First-principles data

Au$_9$Cd$_3$Sn$_2$Pb in R3, #146; DFT (PBEsol); volume 20.9 Å³ per atom
(1 0 0)-oriented ZrCuSi$_2$ surface in P4/nmm, #129, film 3.7 angstroms in thickness; DFT (PBEsol); mean distance to the nearest neighbour 2.361 Å; distance between the film's outermost nuclei 2.800 Å; shortest distance between two atoms 2.217 Å
AgBiCr$_2$O$_8$ in I$\bar{4}$, #82; DFT (PBE); formation energy -1.45 eV per atom
HfO2 in P42/nmc, (100) surface, 7.2 Å film; PBE0@PBE; computed band gap 6.34 eV; vs observed: HfO2 (phase not stated): band gap 6.0 eV (gate oxide)
HfTaTe4 in P-3m1, neutral Hf vacancy, 24-atom cell, from the pure elements; PET-OMat-S (machine-learned potential) (remark: doubtful: it includes the strain energy of another functional's geometry); formation energy 3.82 eV
SnSi5Ge6 in Cm, neutral Si vacancy (site 2 of 5), 36-atom cell, from the pure elements; DFT (PBEsol); formation energy 2.64 eV
NiPS$_3$ in C2/m, #12, neutral Ni vacancy (V$_{Ni}$), periodic cell with 30 atoms; r2SCAN+rVV10; net spin moment of the cell 0.000 μB; largest spin moment on one atom 1.411 μB
Sr$_2$H$_2$ClBr in P4mm, #99, Cl-site S (S$_{Cl}$), 1 out of 4; PBE+D3(BJ); net spin moment of the cell 1 μB; largest spin moment on one atom 0.595 μB